Computed values

When a nickel dopant on a cobalt site (Ni_{Co}) in K2AuCoO4 (Pm, monoclinic) (1 in 4) is calculated with DFT (PBEsol), the net spin moment of the cell is 7 μB and the largest spin moment on one atom is 1.504 μB.

When a neutral lead antisite on the bismuth site (Pb_{Bi}) (site 2 of 3) in PbBi3Fe3TiO12 (P1, triclinic) (40-atom cell) is calculated with DFT-LDA (remark: not the ground state; doubtful: the moment doesn't fit the electron count, so bands are partly filled on this k-mesh), the net spin moment of the cell is 28.29 μB and the largest spin moment on one atom is 3.773 μB.

When neutral interstitial sulfur (S_{i}) in RbFeS2O8 (P-3, trigonal) (36-atom cell) is calculated with DFT (PBEsol) (remark: not the ground state), the net spin moment of the cell is 15 μB and the largest spin moment on one atom is 3.913 μB.

We ran mBEEF on a neutral F interstitial in Cd4Zn4SSe7 (P3m1) (48-atom cell) (remark: doubtful) and found that its net spin moment of the cell is 0.222 μB and its largest spin moment on one atom is 0.043 μB.

When a neutral scandium vacancy (V_{Sc}) (site 1 of 3) in LaSc3O6 (R3, rhombohedral) (40-atom cell) is calculated with DFT (PBEsol), the net spin moment of the cell is 3 μB and the largest spin moment on one atom is 0.434 μB.

We ran mTASK on a neutral sodium antisite on the magnesium site (Na_{Mg}) in NaMgIrH6 (F-43m, cubic) (36-atom cell) and found that its net spin moment of the cell is 1 μB and its largest spin moment on one atom is 0.183 μB.

When Ta substituting for Sc (site 1 of 2) in cubic Sc2O3 (Ia-3) (1 in 16) is calculated with DFT (PBEsol) (remark: doubtful), the net spin moment of the cell is 1.906 μB.

When a sulfur dopant on a bromine site (S_{Br}) (site 2 of 2) in ScTl2InBr6 (R3, rhombohedral) (1 in 18) is calculated with DFT-LDA, the net spin moment of the cell is 0.999 μB and the largest spin moment on one atom is 0.439 μB.

We ran r2SCAN meta-GGA on a neutral indium vacancy (V_{In}) (site 6 of 6) in In6GaAlN8 (Cm, monoclinic) (32-atom cell) and found that its net spin moment of the cell is 3 μB and its largest spin moment on one atom is 0.680 μB.

We ran DFT (PBEsol) on a neutral lithium antisite on the titanium site (Li_{Ti}) in lithium metatitanate (Li2TiO3) (C2/c, monoclinic) (36-atom cell) and found that its net spin moment of the cell is 2.995 μB and its largest spin moment on one atom is 0.378 μB.

When an iodine dopant on a sulfur site (I_{S}) (site 2 of 3) in copper zinc silicon sulfide (Cu2ZnSiS4) (Pmn21, orthorhombic) (1 in 16) is calculated with BEEF-vdW, the net spin moment of the cell is 0.999 μB and the largest spin moment on one atom is 0.226 μB.

When a phosphorus dopant on a carbon site (P_{C}) (6-fold site) in CsC (Pnma, orthorhombic) (1 in 16) is calculated with r2SCAN+D3(BJ)-ATM, the net spin moment of the cell is 1 μB and the largest spin moment on one atom is 0.254 μB.

When an iron dopant on a zinc site (Fe_{Zn}) in wurtzite zinc telluride (12.5% Fe) is calculated with r2SCAN+rVV10, the net spin moment of the cell is 4 μB and the largest spin moment on one atom is 3.435 μB.

When a selenium dopant on a chlorine site (Se_{Cl}) (4-fold site) in rubidium tetrachloroaurate (RbAuCl4) (C2/c, monoclinic) (1 in 24) is calculated with WC, the net spin moment of the cell is 1 μB and the largest spin moment on one atom is 0.368 μB.

When a gallium dopant on a tin site (Ga_{Sn}) (next to 3 S and 3 Te) in Pb4Sn2S3Te3 (P3m1, trigonal) (1 in 6) is calculated with r2SCAN meta-GGA (remark: doubtful: the moment doesn't fit the electron count, so bands are partly filled on this k-mesh), the net spin moment of the cell is 0.555 μB and the largest spin moment on one atom is 0.060 μB.

When a nickel dopant on an aluminum site (Ni_{Al}) in wurtzite aluminum nitride (P63mc, hexagonal) (1 in 36) is calculated with DFT-LDA, the net spin moment of the cell is 3 μB and the largest spin moment on one atom is 1.646 μB.